Formula  System  Theory  Remark  Thermodynamic threshold energy at 0 K [eV]
the gas-phase dissociative electron attachment e⁻ + Zr(NH2)2 → Zr(NH2) + NH2⁻  -  B2GP-PLYP-D3(BJ)//ωB97X-D3(BJ)  not checked against measurements; a ground state's spin is unsure; spin-contaminated  3.62
gas-phase ion-pair formation e⁻ + AlH2(NEt2) → AlH2⁻ + NEt2⁺ (rearranged) + e⁻  -  B2GP-PLYP-D3(BJ)//ωB97X-D3(BJ)  not checked against measurements  8.16
gas-phase ion-pair formation e⁻ + MoCl(OMe) → MoCl⁻ + OCH3⁺ (rearranged) + e⁻  -  PBE0-D3(BJ)//ωB97X-D3(BJ)  not checked against measurements; a ground state's spin is unsure  9.63
gas-phase dissociative ionization e⁻ + C5Me5 → C10H14⁺ (SMILES C=C1C(C)=C(C)C(C)=C1C) + H + 2 e⁻  parent molecule: pentamethylcyclopentadienyl radical  PBE0-D3(BJ)//ωB97X-D3(BJ)  not checked against measurements  9.16
gas-phase ion-pair formation e⁻ + SiCpF3 → SiCpF2⁺ (rearranged) + F⁻ + e⁻  -  PBE0-D3(BJ)//ωB97X-D3(BJ)  not checked against measurements  10.11
Si2H5⁻ + NiPr2 fragmentation channel in DEA to gaseous Si2H5(NiPr2)  parent molecule: (diisopropylamino)disilane  CCSD(T)//ωB97X-D3(BJ)  not checked against measurements  1.84
gas-phase dissociative ionization e⁻ + HfCpBr → HfBr + Cp⁺ + 2 e⁻  -  ωB97M-V//ωB97X-D3(BJ)  not checked against measurements; a ground state's spin is unsure; spin-contaminated  13.00
gas-phase dissociative ionization e⁻ + ZnH(vinyl) → ZnH⁺ + C2H3 + 2 e⁻  -  B2GP-PLYP-D3(BJ)//ωB97X-D3(BJ)  not checked against measurements  11.32